## diamond cubic Si, Bi_Si–v_Si pair, total spin moment of 2 μB in the +1 charge state and 1 μB in the 0 charge state
r2SCAN results
remark: the spin is unsure; may be a broken-symmetry spin state; such energies were too low in their lab check
vertical PL energy, conduction band electron captured by the defect at q = +1: 0.71 eV
vertical photoionization energy for electron emission from charge state 0: 0.76 eV
vertical photoionisation energy for hole release from charge state +1: 0.07 eV

## a shorted capacitor of polar (Pca21) ZrO2 (111) between N-ended WN(0001) electrodes, 6 cation planes thick, NiAs-type WN strained to fit the film, abrupt single-domain model, polarization counted from cubic fluorite, at the interface that the polarization points toward
r²SCAN+rVV10 results
remark: not checked against measurements; an electrode reconstructed; the film reconstructed here
surface density of contacts between the film's O and the electrode's N: 4.4 per nm²
shortest contact distance between film O and electrode N atoms: 1.36 angstrom
average O(film)–N(electrode) bond length: 1.36 angstrom
surface density of contacts between the film's Zr and the electrode's N: 10.9 per nm²
shortest contact distance between film Zr and electrode N atoms: 2.32 angstrom
average Zr(film)–N(electrode) bond length: 2.45 angstrom

## gas-phase dissociative ionization e⁻ + TeMe(NHMe) → Te(NHMe) + CH3⁺ + 2 e⁻
CCSD(T)//ωB97X-D3(BJ) results
remark: not checked against measurements
thermodynamic energy threshold E_thr at 0 K: 11.95 eV

## SiO2/relaxed Si0.5Ge0.5(001), mean line of the regular O atoms inside the amorphous SiO2 in a stack
HSE06 ΔSCF results
remark: one small model of the interface; the alloy is an ordered stand-in
energy separation between the O 1s core level and the Si0.5Ge0.5 VBM, after calibration to one experimental XPS peak: 532.80 eV

## the aqueous cleavage of the Al-N bond of Al(OH)2(H2O)-NHAl(OH)2(H2O) (a cluster model of AlN) by HBr, 3 further explicit waters, etchant at 1 mol/L, its parts already together, direct path with no adduct
PBE0-D3(BJ)/SMD//B3LYP-D4 results
remark: this method missed its lab check; the metal has fewer neighbors than in many solids, so may react far more easily than its film; the metal may hold too few waters; ωB97M-V's barriers on metals are below measured ones; forms with a further bridge, which can be much lower, were left out
Gibbs free energy of activation ΔG‡ at 25 °C for the greatest climb from the reactants or any previously reached minimum: 64.5 kJ mol⁻¹
log10 of the per-bond transition state theory rate in s⁻¹ at 25 °C with 1 M preformed etchant complex: 1.5

## m-HfO2 (110) slab in vacuum (P21/c, 8 cation layers), 1 O per face in a 38 Å² surface unit cell, each replaced with 2 Cl
PBEsol on r²SCAN+rVV10 geometries results
remark: not checked against measurements
surface energy per unit area (mean of both faces, relative to the crystal and free HCl and H2O at 0 K): 0.66 J m-2
excess energy over the bulk monoclinic (P21/c) polymorph and free HCl and H2O molecules at 0 K: 194.0 meV per cation
surface reaction energy for HCl on the bare film, per O swapped for 2 Cl with H2O eliminated (negative if downhill): -2.064 eV
magnitude of the vacuum-level step across the film: 0.00 eV

## low-density amorphous InGaZnO4 (5.53 g/cm³), O atom (bonded to 1 Ga and 2 Zn; 3.23 Å from the defect) at interstitial H (charge -1; as H on metal; nearest metals Zn at 1.7 Å, Zn at 1.7 Å, Ga at 3.3 Å, Zn at 3.5 Å and In at 3.7 Å)
HSE06 on r²SCAN geometries results
remark: such values missed their lab check; a learned potential made the glass; usually not the lowest form at this charge
oxygen-17 quadrupolar coupling C_Q: 5.82 MHz

## alpha-Ga2O3, N_O center
HSE06 results
remark: not checked against measurements
no-phonon line energy for electron trapping by the defect in charge state 0: 2.44 eV
lattice relaxation energy for electron capture by the 0 charge state: 1.36 eV
average vibrational quantum for electron capture by a centre of charge 0: 57 meV
Huang–Rhys factor (lower bound) for electron capture in the 0 charge state: 23.7
classical barrier for nonradiative electron capture in the 0 charge state: 0.21 eV
emission peak energy for radiative electron capture in charge state 0: 1.08 eV

## B adatom on a freestanding 2H-WSe2 monolayer
rev-vdW-DF2 results
remark: the same atoms are lower as another defect; not checked against measurements
binding energy of the free neutral atom to the sheet (positive if bound): 2.15 eV

## isolated neutral Br–Sn diatomic system, lowest-energy spin-unrestricted solution found
scalar-relativistic LDA results
remark: unlike r2SCAN's
net number of unpaired spins at a separation of 0.3 Å: 1

## Ag ad-cluster of 3 atoms on Cu(100), most stable cluster geometry obtained, surface reaction not included
RPBE results
remark: the same calculation in r2SCAN+rVV10 missed its lab check
island binding energy per atom with respect to well-separated adatoms (> 0 if bound): 0.11 eV
detachment energy of one atom to an isolated adatom: 0.19 eV
formation energy per atom relative to the bulk metal: 0.01 eV
per-atom atomization energy of the supported cluster, to free atoms and the bare surface: 2.01 eV

## PdSi (#62), Cl_i center
PBEsol results
remark: not checked against measurements; a host atom left its site as it relaxed
formation energy relative to the most stable Cl site in the extreme Pd-rich limit, where a native defect has zero formation energy: 2.91 eV
formation energy relative to the most stable Cl site in the extreme Si-rich limit, where a native defect has zero formation energy: 1.88 eV
formation energy relative to the most stable Cl site, at the midpoint of the chemical potential range: 2.11 eV

## Ge in place of one Ni atom 0.7 Å below the Si-terminated NiSi2(111) surface, Ge relaxes off the site
rev-vdW-DF2 results
remark: this method missed its lab check on pure metals
formation energy of substitutional Ge on the Ni site, referenced to solid Ge and ferromagnetic solid Ni: 1.72 eV
energy of segregation from the corresponding site 3.8 Å deep to this site (negative if favorable): -2.01 eV

## the reaction SiHBr* → SiBr* + H* on Si-terminated TiSi(210) (axes b < c < a)
RPBE//rev-vdW-DF2 results
remark: not checked against measurements
reaction energy at infinite separation of the adsorbed species: 0.21 eV

## Al (#225), [11-2] shear on (111) at fixed hydrostatic p = 4 GPa, other σij relaxed, σ and ε taken with respect to the unsheared state at p
r2SCAN results
remark: past the first instability in r2SCAN
length of the most stretched Al–Al bond at 17.5% shear strain: 3.058 angstrom
length of the most stretched Al–Al bond at 21% shear strain: 3.121 angstrom
length of the most stretched Al–Al bond at 24.5% shear strain: 3.183 angstrom

## one Ca atom on free-standing monolayer GaSe with one Se vacancy in the upper face
r²SCAN+rVV10 results
remark: this method missed its lab check; a lower state that displaces an atom of the sheet isn't counted
E_ads at the most favorable site, referenced to the isolated atom, positive for binding: 3.12 eV
energy of the Ca atom at its global minimum site, bulk Ca as reference: -0.88 eV
energy at the most stable site relative to an adatom on the pristine sheet: -1.32 eV